DFT results

In₂Ga (Fmmm, no. 69), ordered Fmm2 structure; LAK (remark: doubtful: it includes the strain energy of another functional's geometry); total energy with respect to the Fmmm-ordered phase 0.202 meV/atom
TlGaSeTe (Amm2, no. 38); WC (remark: doubtful: it includes the strain energy of another functional's geometry); total energy with respect to the Fmmm-ordered phase -0.288 meV/atom